CsSrAuHg3 [P3m1] by DFT (PBEsol) => resistivity ρ at 300 K 59 uOhm cm
ZrBH [R$\bar{3}$m] by linear response in PBEsol => EPC constant λ 0.14
molybdenum triselenide [P2$_1$/m] by r2SCAN+rVV10 => cell volume per atom 22 Å³/atom
InAl2N3 [Cmc21] by hybrid DFT (HSE06) => net spin moment 0.0 μB/atom
CaMg(TeO$_3$)$_2$ [R$\bar{3}$] by hybrid DFT (HSE06) => calculated band gap E$_g$ 3.7 eV
TlGeBr$_2$Cl [Cm] by PBE0 => calculated band gap E$_g$ 3.0 eV
cesium germanium iodide [Cmc2$_1$] by r2SCAN+rVV10 => net spin moment 0.0 μB/atom
Sr$_2$Nb$_5$O$_9$ [P4/mmm] by r2SCAN+rVV10 => net spin moment 0.0 μB/atom
L-Mg$_2$NF by DFT (r2SCAN) => max/min LTC anisotropy at room temperature (DFT-r2SCAN + BTE) 1.47, lowest directional κ$_L$ at room temperature (r2SCAN, phonon BTE) 11.06 W/(m K), mode-averaged phonon linewidth normalized by frequency at room temperature with the r2SCAN meta-GGA 2.0 %, lattice thermal conductivity along the most conductive direction at room temperature (BTE, r2SCAN) 16.24 W/(m K), Λ$_{50}$ at room temperature (phonon BTE, r2SCAN) 59.9 nm, average lattice thermal conductivity κ$_L$ at room temperature without isotope scattering (Boltzmann transport equation, r2SCAN) 14.82 W/(m K)
CaTiGeO$_5$ [Cc] by hybrid DFT (HSE06) => cell volume per atom 12 Å³/atom
cesium magnesium bromide [P6$_3$/mmc] by DFT (LDA) => calculated density 4.45 g/cm3
CsAs$_4$O$_6$Cl [P6/mmm] by r2SCAN+rVV10 => E$_{form}$ -1.5 eV per atom